DFT results

Within r2SCAN+rVV10, CsCoAmS3 in Cmcm is found to have a cesium electric field gradient (Vzz) of 6.54 ×10²¹ V/m², a ηQ(Cs) of 0.92, a magnitude of the Cs quadrupole coupling constant of 0.542 MHz, a highest-frequency Cs NQR line of 0.105 MHz, a cobalt electric field gradient (Vzz) of 3.16 ×10²¹ V/m² and a ηQ(Co) of 0.88.

Within r2SCAN+rVV10, C8H8ClCuN2 in P-1 is found to have a chlorine electric field gradient (Vzz) of 10.1 ×10²¹ V/m², a ηQ(Cl) of 0.27, a magnitude of the Cl quadrupole coupling constant of 20.0 MHz and a highest-frequency Cl NQR line of 10.1 MHz.

Within r²SCAN, Rh2GaSn in P4/mmm is found to have a rhodium electric field gradient (Vzz) of 0.45 ×10²¹ V/m², a ηQ(Rh) of 0.00, a gallium electric field gradient (Vzz) of -0.54 ×10²¹ V/m², a ηQ(Ga) of 0.00, a magnitude of the Ga quadrupole coupling constant of 2.24 MHz and a highest-frequency Ga NQR line of 1.12 MHz.

Within r²SCAN, Mg2RuGa3 in Cmcm is found to have a magnesium electric field gradient (Vzz) of 0.21 ×10²¹ V/m², a ηQ(Mg) of 0.53, a magnitude of the Mg quadrupole coupling constant of 1.03 MHz and a highest-frequency Mg NQR line of 0.295 MHz.

ZrTiSnC in P63mc was studied in r²SCAN, where its zirconium electric field gradient (Vzz) equals 4.42 ×10²¹ V/m², its ηQ(Zr) equals 0.00, its magnitude of the Zr quadrupole coupling constant equals 18.8 MHz, its highest-frequency Zr NQR line equals 5.64 MHz, its titanium electric field gradient (Vzz) equals 1.62 ×10²¹ V/m² and its ηQ(Ti) equals 0.00.

Ca2ScPuO6 in P21/c was studied in r2SCAN+U, where its calcium electric field gradient (Vzz) equals -2.76 ×10²¹ V/m², its ηQ(Ca) equals 0.57, its magnitude of the Ca quadrupole coupling constant equals 2.73 MHz, its highest-frequency Ca NQR line equals 0.564 MHz, its scandium electric field gradient (Vzz) equals 1.07 ×10²¹ V/m² and its ηQ(Sc) equals 0.46.

LaBi2F11 in Ibam was studied in r²SCAN, where its lanthanum electric field gradient (Vzz) equals 7.13 ×10²¹ V/m², its ηQ(La) equals 0.11, its magnitude of the La quadrupole coupling constant equals 35.5 MHz, its highest-frequency La NQR line equals 7.60 MHz, its bismuth electric field gradient (Vzz) equals -4.53 ×10²¹ V/m² and its ηQ(Bi) equals 0.05.

LiBa4W2N7 in P2/c was studied in r²SCAN, where its lithium electric field gradient (Vzz) equals 0.29 ×10²¹ V/m², its ηQ(Li) equals 0.34, its magnitude of the Li quadrupole coupling constant equals 0.282 MHz and its highest-frequency Li NQR line equals 0.143 MHz.

Rb3NaU3Se8 in C2/m was studied in r2SCAN+rVV10, where its sodium electric field gradient (Vzz) equals 0.25 ×10²¹ V/m², its ηQ(Na) equals 0.21, its magnitude of the Na quadrupole coupling constant equals 0.635 MHz and its highest-frequency Na NQR line equals 0.320 MHz.

Sc2FeSn6 in Cmmm was studied in r²SCAN, where its scandium electric field gradient (Vzz) equals -0.34 ×10²¹ V/m², its ηQ(Sc) equals 0.61, its magnitude of the Sc quadrupole coupling constant equals 1.80 MHz, its highest-frequency Sc NQR line equals 0.370 MHz, its iron electric field gradient (Vzz) equals -1.69 ×10²¹ V/m² and its ηQ(Fe) equals 0.12.

Within r²SCAN, La2Ir4InGe3 in P-4m2 is found to have a lanthanum electric field gradient (Vzz) of 6.99 ×10²¹ V/m², a ηQ(La) of 0.06, a magnitude of the La quadrupole coupling constant of 34.8 MHz, a highest-frequency La NQR line of 7.45 MHz, an indium electric field gradient (Vzz) of -7.03 ×10²¹ V/m² and a ηQ(In) of 0.00.

MoNiB in Pnma was studied in r²SCAN, where its molybdenum electric field gradient (Vzz) equals -3.33 ×10²¹ V/m², its ηQ(Mo) equals 0.45, its magnitude of the Mo quadrupole coupling constant equals 1.77 MHz, its highest-frequency Mo NQR line equals 0.512 MHz, its nickel electric field gradient (Vzz) equals 2.53 ×10²¹ V/m² and its ηQ(Ni) equals 0.35.

Within r²SCAN, La2ScPd3Ge4 in P-4m2 is found to have a lanthanum electric field gradient (Vzz) of 6.43 ×10²¹ V/m², a ηQ(La) of 0.44, a magnitude of the La quadrupole coupling constant of 32.0 MHz, a highest-frequency La NQR line of 6.73 MHz, a scandium electric field gradient (Vzz) of -0.35 ×10²¹ V/m² and a ηQ(Sc) of 0.00.

Within r2SCAN+rVV10, C22H28MgN2O10 in P-1 is found to have a nitrogen electric field gradient (Vzz) of -8.07 ×10²¹ V/m², a ηQ(N) of 0.18, a magnitude of the N quadrupole coupling constant of 3.99 MHz, a highest-frequency N NQR line of 3.16 MHz, a magnesium electric field gradient (Vzz) of 1.82 ×10²¹ V/m² and a ηQ(Mg) of 0.53.

Within r2SCAN+U, Pu2O3 in Ia-3 is found to have an oxygen electric field gradient (Vzz) of -0.75 ×10²¹ V/m², a ηQ(O) of 0.52, a magnitude of the O quadrupole coupling constant of 0.464 MHz and a highest-frequency O NQR line of 0.133 MHz.

Within r²SCAN, sodium superoxide in Pbca is found to have a sodium electric field gradient (Vzz) of 0.65 ×10²¹ V/m², a ηQ(Na) of 0.99, a magnitude of the Na quadrupole coupling constant of 1.63 MHz, a highest-frequency Na NQR line of 0.938 MHz, an oxygen electric field gradient (Vzz) of 23.4 ×10²¹ V/m² and a ηQ(O) of 1.

Rb3Y(AsO4)2 in P-3m1 was studied in r²SCAN, where its yttrium electric field gradient (Vzz) equals 2.32 ×10²¹ V/m², its ηQ(Y) equals 0.00, its arsenic electric field gradient (Vzz) equals -7.79 ×10²¹ V/m², its ηQ(As) equals 0.00, its magnitude of the As quadrupole coupling constant equals 58.6 MHz and its highest-frequency As NQR line equals 29.3 MHz.

Within r²SCAN, Ba6Cu2N in P21/c is found to have a copper electric field gradient (Vzz) of 3.70 ×10²¹ V/m², a ηQ(Cu) of 0.34, a magnitude of the Cu quadrupole coupling constant of 19.7 MHz, a highest-frequency Cu NQR line of 10.0 MHz, a nitrogen electric field gradient (Vzz) of -0.54 ×10²¹ V/m² and a ηQ(N) of 0.68.

Ti4CuC2S in P-6m2 was studied in r²SCAN, where its copper electric field gradient (Vzz) equals -3.05 ×10²¹ V/m², its ηQ(Cu) equals 0.00, its magnitude of the Cu quadrupole coupling constant equals 16.2 MHz, its highest-frequency Cu NQR line equals 8.11 MHz, its carbon electric field gradient (Vzz) equals 0.27 ×10²¹ V/m² and its ηQ(C) equals 0.00.

CaNiAsN in P4/nmm was studied in r²SCAN, where its nitrogen electric field gradient (Vzz) equals 4.60 ×10²¹ V/m², its ηQ(N) equals 0.00, its magnitude of the N quadrupole coupling constant equals 2.27 MHz and its highest-frequency N NQR line equals 1.71 MHz.

Within r2SCAN+rVV10, Sn3SbTe2 in I4mm is found to have an antimony electric field gradient (Vzz) of -10.8 ×10²¹ V/m², a ηQ(Sb) of 0.00, a magnitude of the Sb quadrupole coupling constant of 142 MHz and a highest-frequency Sb NQR line of 42.5 MHz.

ScCd2Sn in P4/mmm was studied in r²SCAN, where its scandium electric field gradient (Vzz) equals 0.61 ×10²¹ V/m², its ηQ(Sc) equals 0.00, its magnitude of the Sc quadrupole coupling constant equals 3.26 MHz, its highest-frequency Sc NQR line equals 0.699 MHz, its cadmium electric field gradient (Vzz) equals 5.38 ×10²¹ V/m² and its ηQ(Cd) equals 0.70.

Nb2Fe3Cu in P63/mmc was studied in r²SCAN, where its niobium electric field gradient (Vzz) equals 1.93 ×10²¹ V/m², its ηQ(Nb) equals 0.00, its magnitude of the Nb quadrupole coupling constant equals 15.0 MHz, its highest-frequency Nb NQR line equals 2.50 MHz, its iron electric field gradient (Vzz) equals -4.25 ×10²¹ V/m² and its ηQ(Fe) equals 0.09.

Hf2CuIn in P4/mmm was studied in r²SCAN, where its hafnium electric field gradient (Vzz) equals 9.76 ×10²¹ V/m², its ηQ(Hf) equals 0.00, its magnitude of the Hf quadrupole coupling constant equals 795 MHz, its highest-frequency Hf NQR line equals 170 MHz, its copper electric field gradient (Vzz) equals -0.01 ×10²¹ V/m² and its indium electric field gradient (Vzz) equals -10.4 ×10²¹ V/m².

AgSCl in Cm was studied in r2SCAN+rVV10, where its chlorine electric field gradient (Vzz) equals -8.31 ×10²¹ V/m², its ηQ(Cl) equals 0.45, its magnitude of the Cl quadrupole coupling constant equals 16.4 MHz and its highest-frequency Cl NQR line equals 8.48 MHz.

Within r2SCAN+U+rVV10, Cs3CoBr5 in I4/mcm is found to have a cobalt electric field gradient (Vzz) of -0.50 ×10²¹ V/m², a ηQ(Co) of 0.00, a magnitude of the Co quadrupole coupling constant of 5.03 MHz and a highest-frequency Co NQR line of 1.08 MHz.

sarcopside-type Ni3(PO4)2 in P21/c was studied in r2SCAN+U, where its phosphorus electric field gradient (Vzz) equals 2.80 ×10²¹ V/m² and its ηQ(P) equals 0.16.

Within r2SCAN+U+rVV10, InCrVCl6 in P312 is found to have an indium electric field gradient (Vzz) of -3.27 ×10²¹ V/m², a ηQ(In) of 0.00, a magnitude of the In quadrupole coupling constant of 61.0 MHz, a highest-frequency In NQR line of 10.2 MHz, a chromium electric field gradient (Vzz) of 0.27 ×10²¹ V/m² and a ηQ(Cr) of 0.00.

NaInSnF6 in P42nm was studied in r²SCAN, where its sodium electric field gradient (Vzz) equals -1.14 ×10²¹ V/m², its ηQ(Na) equals 0.89, its magnitude of the Na quadrupole coupling constant equals 2.87 MHz, its highest-frequency Na NQR line equals 1.61 MHz, its indium electric field gradient (Vzz) equals 7.16 ×10²¹ V/m² and its ηQ(In) equals 0.68.

LaMgInBi3 in P21/m was studied in r2SCAN+rVV10, where its lanthanum electric field gradient (Vzz) equals 4.91 ×10²¹ V/m², its ηQ(La) equals 0.84, its magnitude of the La quadrupole coupling constant equals 24.5 MHz, its highest-frequency La NQR line equals 4.85 MHz, its magnesium electric field gradient (Vzz) equals -0.68 ×10²¹ V/m² and its ηQ(Mg) equals 0.15.

Within r²SCAN, NiPt9Al2 in P4/mmm is found to have an aluminum electric field gradient (Vzz) of 0.13 ×10²¹ V/m², a ηQ(Al) of 0.43, a magnitude of the Al quadrupole coupling constant of 0.458 MHz and a highest-frequency Al NQR line of 0.133 MHz.

Within r²SCAN, ordered LaRh2Sb1.5As0.5 in P-4m2 is found to have a lanthanum electric field gradient (Vzz) of -1.31 ×10²¹ V/m², a ηQ(La) of 0.33, a magnitude of the La quadrupole coupling constant of 6.52 MHz, a highest-frequency La NQR line of 1.38 MHz, an arsenic electric field gradient (Vzz) of -8.76 ×10²¹ V/m² and a ηQ(As) of 0.00.